formula	symmetry	method	incompressibility [GPa]
Y2Co2Zn	Immm	DFT (PBEsol)	100
Mg6SSe5	C2/m	PET-OMat-S (machine-learned potential)	65
Ir4Co6NiPtAl4	Fmmm	MACE-MPA-0 (machine-learned potential)	194
tetragonal ordered Sr<sub>1.5</sub>Ca<sub>0.5</sub>Zn	P4mm	DFT (PBEsol)	21